DFT results

HgMoO4 [C2/c] (+0.8% uniaxial strain along [100]) was studied in DFT-PBEsol, where its ε(0) equals 13.2. Within DFT-PBEsol, CsSrInCl6 [P312, no. 149] (remark: without LO-TO splitting) is found to have a highest Γ-point phonon frequency of 256 cm^-1. Mg2Cu3In [Cmmm, no. 65] was studied in DFT-PBEsol, where its bulk modulus equals 87 GPa. Cd2MgTe3 [Imm2, no. 44] was studied in DFT-HSE06, where its calculated smallest direct gap equals 2.058 eV. zinc blende SiGe (3 GPa) was studied in WC, where its calculated bandgap equals 0.52 eV. Measurements on Si0.5Ge0.5 (alloy, amorphous) find an optical gap of 1.45 eV (film, hydrogenated a-Si,Ge:H, about 50 at.% Ge, glow discharge, Tauc plot). K2CaCdSb2 [P-4m2, no. 115] was studied in AM05, where its E_f equals -0.61 eV per atom. Within PBEsol+D3(BJ), Ga2AlP3 [Cmc21] is found to have a calculated bandgap of 1.51 eV. Ir4P4TeSe3 [R3, no. 146] was studied in PET-OMAD-S (machine-learned potential) (remark: without LO-TO splitting), where its highest Γ-point phonon frequency equals 405 cm^-1. Rb2Ga2SiGe [P-6m2] (+1% biaxial strain in the (0001) plane) was studied in DFT (LDA), where its strain energy equals 2.295 meV per atom and its mean in-plane stress σ∥ (positive = tensile) equals 1.265 GPa. La4Zn [I4/mmm, no. 139] was studied in DFT-PBEsol, where its density of states within about 0.4 eV of the Fermi energy equals 1.323 states/eV per atom and its highest Γ-point phonon frequency of the simulation cell equals 136.3 cm^-1. LiAgAlGaS4 [I-4, no. 82] was studied in DFT-PBEsol, where its me* equals 0.27 m0. Ba2AuAs [Fm-3m, no. 225] was studied in DFT-r2SCAN, where its atomic volume equals 31.7 Å³/atom.